First-principles data

Calculations on HgBa2CdO4 (P4/mmm) with MACE-MPA-0 (machine-learned potential) yield a lowest Γ-point phonon frequency excluding acoustic modes (imaginary reported as negative) of -63.68 cm⁻¹.

Calculations on Ge₂Si (Fm3̄m) (lattice parameters set to Ni₂Si values) with DFT-PBE yield a lowest Γ-point phonon frequency excluding acoustic modes (imaginary reported as negative) of 283.8 cm⁻¹.

With MACE-MPA-0 (machine-learned potential), we obtain for AgAl₈Cu₂Pt (C222) a lowest Γ-point phonon frequency excluding acoustic modes (imaginary reported as negative) of 56.82 cm⁻¹.

Calculations on ordered W₀.₅Mo₀.₅O₃ (P2₁/m) with DFT-PBEsol yield a lowest Γ-point phonon frequency excluding acoustic modes (imaginary reported as negative) of -613.2 cm⁻¹.

With DFT-PBEsol, we obtain for BaMgOS (Cmcm) a lowest Γ-point phonon frequency excluding acoustic modes (imaginary reported as negative) of 56.48 cm⁻¹, a mean electronic dielectric constant ε_∞ of 4.596 and a long-wavelength index of refraction (isotropic average) of 2.144.

With PET-MAD-S 1.6 (machine-learned potential), we obtain for ordered Sn₀.₅Ge₀.₂₅Si₀.₂₅ (P4̄m2) a lowest Γ-point phonon frequency excluding acoustic modes (imaginary reported as negative) of 54.40 cm⁻¹.

Calculations on a 2D slab of BiITe (isotropic in-plane strain of -1%) with MACE-MPA-0 (machine-learned potential) yield a lowest Γ-point phonon frequency excluding acoustic modes (imaginary reported as negative) of 65.15 cm⁻¹.

With r²SCAN+rVV10, we obtain for Mo₄SSe₄Te₃ (P3m1) (+3% (0001) biaxial strain) a lowest Γ-point phonon frequency excluding acoustic modes (imaginary reported as negative) of 15.68 cm⁻¹.

With DFT (LDA), we obtain for ordered NiIn₀.₅Al₀.₅ (P4/mmm) a lowest Γ-point phonon frequency excluding acoustic modes (imaginary reported as negative) of 55.93 cm⁻¹.

Calculations on Co₂NiSi₆ (I4/mmm) with DFT-PBE yield a lowest Γ-point phonon frequency excluding acoustic modes (imaginary reported as negative) of 145.4 cm⁻¹.

Calculations on K₅NaS₃ (P6̄2m) with DFT-PBE yield a lowest Γ-point phonon frequency excluding acoustic modes (imaginary reported as negative) of -51.54 cm⁻¹.

With DFT-PBEsol, we obtain for B20 CoSi (P2₁3) (+0.5% (001) biaxial strain) a lowest Γ-point phonon frequency excluding acoustic modes (imaginary reported as negative) of 197.3 cm⁻¹.

When unstrained AlN (P63mc) is measured, the electronic permittivity is 4.6 and the refractive index is 2.15 (infrared). Calculations on wurtzite AlN ([0001]–[11̄00] shear strain: +0.75%) with DFT-PBEsol yield a lowest Γ-point phonon frequency excluding acoustic modes (imaginary reported as negative) of 235.5 cm⁻¹, a mean electronic dielectric constant ε_∞ of 4.564 and a long-wavelength index of refraction (isotropic average) of 2.136.

Calculations on Li2SrTa2O7 (I4/mmm) with DFT-PBEsol yield a lowest Γ-point phonon frequency excluding acoustic modes (imaginary reported as negative) of 71.89 cm⁻¹, a mean electronic dielectric constant ε_∞ of 4.678, a long-wavelength index of refraction (isotropic average) of 2.163 and an extraordinary minus ordinary refractive index of -0.105.

Calculations on CPtSiSn (R3m) (pressurized to 16 GPa) with rev-vdW-DF2 yield a lowest Γ-point phonon frequency excluding acoustic modes (imaginary reported as negative) of 87.29 cm⁻¹.

Calculations on Sn2Si (P3m1) with GFN1-xTB (tight binding) yield a lowest Γ-point phonon frequency excluding acoustic modes (imaginary reported as negative) of 21.81 cm⁻¹.

With GFN1-xTB (tight binding), we obtain for ordered In₀.₅Ga₀.₅P (P3m1) (+2.4% (0001) biaxial strain) a lowest Γ-point phonon frequency excluding acoustic modes (imaginary reported as negative) of 56.55 cm⁻¹.

With DFT-PBEsol, we obtain for In2SbCl (Pmn21) a lowest Γ-point phonon frequency excluding acoustic modes (imaginary reported as negative) of 11.36 cm⁻¹.

Calculations on MgZnO2 (P3m1) (-1.5% biaxial strain in the (0001) plane) with DFT-PBEsol yield a lowest Γ-point phonon frequency excluding acoustic modes (imaginary reported as negative) of 124.6 cm⁻¹, a mean electronic dielectric constant ε_∞ of 3.776 and a long-wavelength index of refraction (isotropic average) of 1.943.

With GFN1-xTB (tight binding), we obtain for ordered Sn₀.₃₇₅Ge₀.₆₂₅ (P3m1) a lowest Γ-point phonon frequency excluding acoustic modes (imaginary reported as negative) of 20.21 cm⁻¹.

With r²SCAN+D3(BJ), we obtain for 1T-Te₂Ti (biaxially strained by -2.4% in the (0001) plane, cell otherwise fixed) a lowest Γ-point phonon frequency excluding acoustic modes (imaginary reported as negative) of 105.3 cm⁻¹.

With MACE-MPA-0 (machine-learned potential), we obtain for HgZnSeTe (R3m) (-3% uniaxial strain along [0001]) a lowest Γ-point phonon frequency excluding acoustic modes (imaginary reported as negative) of 26.40 cm⁻¹.

With SevenNet-0 (machine-learned potential), we obtain for Al₂RhTi (I4/mmm) (remark: doubtful) a lowest Γ-point phonon frequency excluding acoustic modes (imaginary reported as negative) of -91.98 cm⁻¹.

With DFT-PBEsol, we obtain for Co₂IrTa (P4/mmm) a lowest Γ-point phonon frequency excluding acoustic modes (imaginary reported as negative) of 127.5 cm⁻¹.

With PET-OMat-S (machine-learned potential), we obtain for CaSm (P4/mmm) a lowest Γ-point phonon frequency excluding acoustic modes (imaginary reported as negative) of 106.5 cm⁻¹.

With DFT (LDA), we obtain for HfTe₂ (P3̄m1) a lowest Γ-point phonon frequency excluding acoustic modes (imaginary reported as negative) of 105.9 cm⁻¹.

With DFT-PBEsol, we obtain for Cl₃CsGe (Pm3̄m) (lattice parameters set to CsGeBr₃ values) a lowest Γ-point phonon frequency excluding acoustic modes (imaginary reported as negative) of -173.2 cm⁻¹.

With DFT-PBE, we obtain for Mg2ZnO3 (P-3m1) (-3% uniaxial strain along [0001]) a lowest Γ-point phonon frequency excluding acoustic modes (imaginary reported as negative) of 145.8 cm⁻¹.

With MACE-MPA-0 (machine-learned potential), we obtain for ErNbO₂ (R3̄m) a lowest Γ-point phonon frequency excluding acoustic modes (imaginary reported as negative) of 93.41 cm⁻¹.

Calculations on K₆Te₄Zn (P6₃mc) with PET-MAD-S 1.6 (machine-learned potential) yield a lowest Γ-point phonon frequency excluding acoustic modes (imaginary reported as negative) of 42.34 cm⁻¹.

Calculations on Sc2PtLi (Fm-3m) (on the lattice of Sc2PtGa) with DFT-PBE yield a lowest Γ-point phonon frequency excluding acoustic modes (imaginary reported as negative) of 122.0 cm⁻¹.

Calculations on Mn2Fe3 (Fmmm) with PET-OMat-S (machine-learned potential) yield a lowest Γ-point phonon frequency excluding acoustic modes (imaginary reported as negative) of 60.90 cm⁻¹.